DFT results

With GGA-PBEsol, we obtain for the band of the Si-O stretch of OH bonded to Hf and Si (one mode per cell) at the reacting site before the step Hf-O-H* + SiMe3(NMe2) → Hf-O-SiMe3* + HNMe2 (earlier: HfCl4 binds at O-H and loses Cl as HCl, then H2O replaces the grafted group's Cl with OH, releasing HCl (three times)) on (101) surface of α-cristobalite SiO₂ with 4.9 Q³ silanols/nm² (lateral cell size 1.6 nm²) a bond length averaged over the stretching bonds of 1.679 angstrom.
Calculations on initially bare Mo(100), after adsorbing 10.1 Br per nm² (0.79 nm² cell) with r²SCAN+rVV10 (remark: r2SCAN+rVV10's magnetism here may be an artefact; this method missed its lab check on level shifts) yield a work function Φ of 4.77 eV and a work-function difference, modified minus unmodified surface of 0.62 eV.
With r2SCAN meta-GGA, we obtain for a Zn atom (bonded to 4 O; 3.82 Å from the defect) at interstitial H (charge -1; as a hydroxyl; nearest metals Zn at 2.5 Å, Zn at 2.6 Å, In at 2.7 Å, In at 2.8 Å and In at 2.9 Å) in amorphous In-Zn-O with In:Zn = 2:1 (remark: such values missed their lab check; a learned potential made the glass; metals trap two of the electrons, and in HSE06 such forms are almost never as stable as charge +1; includes a lasting rearrangement of the glass) a ⁶⁷Zn NMR quadrupolar coupling parameter C_Q of -23.5 MHz and a quadrupolar asymmetry parameter η_Q of 0.81.
Calculations on the reaction B-N + CH3OH → B-OCH3 + H-N of one molecule with one B-N bond in amorphous SiBCN with 8 at.% H (Si₂₈B₂₄N₅₄C₈H₁₀ model) (for cleavage of one 1.46 Å bond selected for a low saddle-point energy, between the attacked B (bonded to 2 N, 1 C) and the leaving N (bonded to 1 B, 2 Si, at 109° and 114° to the bond)) with r²SCAN+rVV10 (remark: the glass is a bond-switching model; this glass's gap and easiest reactions may be those of defects; the attacked bond doesn't fully break) yield a transition-state ΔZPE with respect to the free molecule and the bare glass of -0.04 eV and a ΔZPE of reaction (vs. free molecule + bare glass) of 0.07 eV.